DFT results

CaY2Te4 (P2/m, monoclinic) / r2SCAN+rVV10 and r2SCAN / electron Fröhlich parameter αe: 1.06 / binding energy of the electron polaron: 26 meV / electron effective mass including polaronic renormalisation: 0.47 m0 / hole Fröhlich coupling constant: 1.06 / E_bind of the hole polaron: 26 meV / m* (hole polaron): 0.50 m0
Sr6CdHf(BO3)6 (R-3) / DFT (r2SCAN) / electron Fröhlich parameter αe: 3.23 / binding energy of the electron polaron: 177 meV / electron effective mass including polaronic renormalisation: 1.3 m0 / hole Fröhlich coupling constant: 8.63 / mean energy of the longitudinal polar phonons: 52 meV